Task: estimate the r2SCAN+rVV10 result for BiCuTe2 [Pnma].
Answer: bulk modulus 42 GPa

Q: What does r2SCAN meta-GGA give for Al₂Cr₃CuS₈ [R3m]?
A: The largest atomic moment is 2.73 μB, the magnetisation is 0.00 T and the lead of parallel spins over the best other order is -6 meV per magnetic atom.

Q: What does r2SCAN meta-GGA give for GaIrNb₆(201) surface [Pm3̄]?
A: The work function is 4.16 eV.

Task: estimate the r2SCAN meta-GGA result for LaPtZr(001) surface [P4/nmm].
Answer: work function 2.39 eV

Task: estimate the r2SCAN meta-GGA result for the (010) surface of Hf4C3 [C2/c].
Answer: work function 3.33 eV

Q: What does r2SCAN meta-GGA give for Fe₃GaNi₆(102̄) surface [P2₁/m]?
A: The work function is 4.59 eV.

Task: estimate the HSE06 hybrid DFT result for As₄Be₇CdP₁₂Si₈ [P1].
Answer: computed band gap with spin-orbit coupling 1.52 eV, density 3.14 g/cm³ and energy above competing phases 37 meV/atom

Task: estimate the r2SCAN+rVV10 result for Er₂Mg₃Ru [P4/mmm] (remark: 4f levels left out).
Answer: computed band gap 0.00 eV